[r2SCAN+rVV10//rev-vdW-DF2] sublimation Al2(OSiMe3)2Cl4(s) → Al2(OSiMe3)2Cl4(g), P21/c phase, molecular solid, 2 formula units in each primitive cell (remark: the same calculation in rev-vdW-DF2 missed its lab check on differences between like compounds): electronic energy change on sublimation (no vibrational terms) = 108.6 kJ/mol, heat of sublimation at 298 K = 103.9 kJ/mol
[r2SCAN-D4//rev-vdW-DF2] solid Mo(C5H4tBu)2O, C2/c phase, molecular solid, 2 formula units in each primitive cell (remark: the same calculation in rev-vdW-DF2 missed its lab check on differences between like compounds): electronic energy change on sublimation (no vibrational terms) = 109.0 kJ/mol, sublimation enthalpy at 298 K from the static energy with a −2RT correction = 104.0 kJ/mol, static sublimation energy (D4 dispersion term only) = 70.4 kJ/mol